Compound	Symmetry	System	Theory	Result
SnSi2CGe2	Imm2	(100) slab, 3.8 Å thick	DFT-PBE	⟨dNN⟩ 2.057 Å; extent of the slab's atomic coordinates along the surface normal 3.031 Å; separation of the closest pair of atoms 1.814 Å
Ta2NbGe3Si3	C2	(001) slab, 6.7 Å thick	DFT-PBE	⟨dNN⟩ 2.625 Å; extent of the slab's atomic coordinates along the surface normal 4.851 Å; separation of the closest pair of atoms 2.546 Å
InGaAlP3	Cm	(010) surface, 4.0 Å film	DFT-PBE	⟨dNN⟩ 2.346 Å; extent of the slab's atomic coordinates along the surface normal 2.453 Å; separation of the closest pair of atoms 2.306 Å
Pt2SeTe3	Cm	(010) slab, 4.0 Å thick	DFT-PBEsol	⟨dNN⟩ 2.520 Å; extent of the slab's atomic coordinates along the surface normal 3.341 Å; separation of the closest pair of atoms 2.446 Å
CuPt-type PtAg	-	(10-10) slab, 6.5 Å thick	DFT-PBE	⟨dNN⟩ 2.743 Å; extent of the slab's atomic coordinates along the surface normal 5.172 Å; separation of the closest pair of atoms 2.670 Å
Cs3BrI2	Cmmm	(100) slab, 12.6 Å thick	DFT-PBEsol	⟨dNN⟩ 3.752 Å; extent of the slab's atomic coordinates along the surface normal 9.594 Å; separation of the closest pair of atoms 3.686 Å
AgBiO2	Pmc21	(110) slab, 10.6 Å thick	DFT-PBE	⟨dNN⟩ 2.180 Å; extent of the slab's atomic coordinates along the surface normal 9.460 Å; separation of the closest pair of atoms 2.055 Å
PaSO	F-43m	(110) slab, 6.3 Å thick	DFT-r2SCAN	⟨dNN⟩ 2.411 Å; extent of the slab's atomic coordinates along the surface normal 5.170 Å; separation of the closest pair of atoms 2.235 Å
PtPdSe2S2	Pc	2D slab, 2 layers thick	rev-vdW-DF2	⟨dNN⟩ 2.306 Å; thickness t measured between outermost atomic centres 13.34 Å
wurtzite AlSb	P63mc	(10-10) slab, 7.6 Å thick	DFT-PBE	⟨dNN⟩ 2.654 Å; extent of the slab's atomic coordinates along the surface normal 5.681 Å; separation of the closest pair of atoms 2.614 Å
BaAgBi	P63/mmc	(11-20) surface, 9.8 Å film	DFT-r2SCAN	⟨dNN⟩ 3.019 Å; extent of the slab's atomic coordinates along the surface normal 7.706 Å; separation of the closest pair of atoms 2.766 Å
TaNbC2	R-3m	(11-20) slab, 6.3 Å thick	DFT-PBEsol	⟨dNN⟩ 2.120 Å; extent of the slab's atomic coordinates along the surface normal 4.708 Å; separation of the closest pair of atoms 2.062 Å
ZrTiSi2	P21/m	(010) slab, 7.4 Å thick	DFT-PBEsol	⟨dNN⟩ 2.493 Å; extent of the slab's atomic coordinates along the surface normal 5.705 Å; separation of the closest pair of atoms 2.370 Å
Ni3Te2	P21/m	(010) slab, 5.7 Å thick	DFT-PBE	⟨dNN⟩ 2.427 Å; extent of the slab's atomic coordinates along the surface normal 4.424 Å; separation of the closest pair of atoms 2.341 Å
GeSiO4	P21/c	(001) slab, 7.1 Å thick	DFT-PBE	⟨dNN⟩ 1.706 Å; extent of the slab's atomic coordinates along the surface normal 6.578 Å; separation of the closest pair of atoms 1.629 Å
HfMoCN	P3m1	(11-20) slab, 7.4 Å thick	DFT-PBEsol	⟨dNN⟩ 2.094 Å; extent of the slab's atomic coordinates along the surface normal 6.072 Å; separation of the closest pair of atoms 1.981 Å
TiNbCN	R3m	(11-20) slab, 6.1 Å thick	DFT-PBEsol	⟨dNN⟩ 2.038 Å; extent of the slab's atomic coordinates along the surface normal 4.646 Å; separation of the closest pair of atoms 1.958 Å
Sc2Al	P63/mmc	(11-20) slab, 4.9 Å thick	DFT-PBE	⟨dNN⟩ 2.917 Å; extent of the slab's atomic coordinates along the surface normal 3.065 Å; separation of the closest pair of atoms 2.895 Å
quaternary Heusler VFeCoSi	-	(110) slab, 4.0 Å thick	DFT-PBE	⟨dNN⟩ 2.284 Å; extent of the slab's atomic coordinates along the surface normal 2.066 Å; separation of the closest pair of atoms 2.206 Å
WMoN2	P3m1	(11-20) slab, 5.8 Å thick	DFT-PBEsol	⟨dNN⟩ 1.954 Å; extent of the slab's atomic coordinates along the surface normal 4.651 Å; separation of the closest pair of atoms 1.914 Å
WMoSi4	P4/mmm	(110) slab, 9.0 Å thick	DFT-PBEsol	⟨dNN⟩ 2.531 Å; extent of the slab's atomic coordinates along the surface normal 6.892 Å; separation of the closest pair of atoms 2.500 Å
Ga3NAs2	Imm2	(100) surface, 5.6 Å film	DFT-PBEsol	⟨dNN⟩ 2.095 Å; extent of the slab's atomic coordinates along the surface normal 4.447 Å; separation of the closest pair of atoms 1.862 Å
ZrTiSi4	F222	(110) slab, 4.3 Å thick	DFT-PBE	⟨dNN⟩ 2.479 Å; extent of the slab's atomic coordinates along the surface normal 3.062 Å; separation of the closest pair of atoms 2.403 Å
InAlSeTe	P3m1	sheet, 2 layers	rev-vdW-DF2	⟨dNN⟩ 2.662 Å; thickness t measured between outermost atomic centres 13.76 Å; avg. interlayer spacing 8.616 Å